DFT results

rev-vdW-DF2 run on 2-atom Ag cluster on the bare, p(2×2)-reconstructed Ge(100) surface with buckled dimers, most stable structure located, not reacted with the substrate (remark: the same calculation in r2SCAN+rVV10 missed its lab check; may include a change of the surface itself) finished: binding energy per atom relative to isolated adatoms (positive = bound) = 0.30 eV, reaction energy for cluster(N) → cluster(N−1) + isolated adatom, all adsorbed = 0.60 eV
r2SCAN+rVV10 run on supported Mg_4 cluster on bare α-Al2O3(0001), most stable structure located, not reacted with the substrate (remark: this method missed its lab check) finished: binding energy per atom relative to isolated adatoms (positive = bound) = 0.11 eV, reaction energy for cluster(N) → cluster(N−1) + isolated adatom, all adsorbed = -0.10 eV, energy per atom relative to the bulk metal = 0.01 eV, binding energy per atom relative to free atoms (positive = bound) = 1.81 eV, reaction energy for dissociation into adsorbed fragments of 2 and 2 atoms = 0.97 eV
DFT-PBEsol run on a 5-atom Sb cluster on bare monoclinic HfO2(-111), lowest form found, unreacted with the surface (remark: the same calculation in r2SCAN+rVV10 missed its lab check) finished: binding energy per atom relative to isolated adatoms (positive = bound) = 1.39 eV, reaction energy for cluster(N) → cluster(N−1) + isolated adatom, all adsorbed = 0.96 eV, binding energy per atom relative to free atoms (positive = bound) = 2.66 eV, reaction energy for dissociation into adsorbed fragments of 3 and 2 atoms = 0.85 eV
r2SCAN+rVV10 run on Mo6 cluster adsorbed on the bare TiN(111) surface with Ti termination, most stable structure located, not reacted with the substrate (remark: this method missed its lab check; a larger cell may hold a lower, longer shape; the program warned about an electronic state; the slab's magnetism may be an artefact) finished: binding energy per atom relative to isolated adatoms (positive = bound) = 1.01 eV, reaction energy for cluster(N) → cluster(N−1) + isolated adatom, all adsorbed = 1.23 eV
RPBE run on a 3-atom W cluster on Rh(111), lowest form found, unreacted with the surface (remark: the same calculation in r2SCAN+rVV10 missed its lab check) finished: binding energy per atom relative to isolated adatoms (positive = bound) = 0.22 eV, reaction energy for cluster(N) → cluster(N−1) + isolated adatom, all adsorbed = 0.92 eV, energy per atom relative to the bulk metal = 1.53 eV, binding energy per atom relative to free atoms (positive = bound) = 6.13 eV
DFT-PBEsol run on a 2-atom Bi cluster on Si(111), with one H on each top Si atom, lowest form found, unreacted with the surface (remark: the same calculation in r2SCAN+rVV10 missed its lab check; rests on an intact structure that is metastable against reacting with the surface) finished: binding energy per atom relative to isolated adatoms (positive = bound) = 1.45 eV, reaction energy for cluster(N) → cluster(N−1) + isolated adatom, all adsorbed = 2.91 eV
DFT-PBEsol run on a 2-atom Pt cluster on bare tetragonal W2N(001), of the β-Mo2N type, lowest form found, unreacted with the surface (remark: the same calculation in r2SCAN+rVV10 missed its lab check; rests on an intact structure that is metastable against reacting with the surface; the surface is metastable, as it has a lower form) finished: binding energy per atom relative to isolated adatoms (positive = bound) = -0.66 eV, reaction energy for cluster(N) → cluster(N−1) + isolated adatom, all adsorbed = -1.33 eV, energy per atom relative to the bulk metal = 0.24 eV
r2SCAN+rVV10 run on 3-atom ruthenium cluster supported on bare β-Si3N4(0001), most stable structure located, not reacted with the substrate (remark: this method missed its lab check; the surface is metastable, as it has a lower form) finished: binding energy per atom relative to isolated adatoms (positive = bound) = 0.35 eV, reaction energy for cluster(N) → cluster(N−1) + isolated adatom, all adsorbed = 0.88 eV, energy per atom relative to the bulk metal = 1.00 eV, binding energy per atom relative to free atoms (positive = bound) = 5.67 eV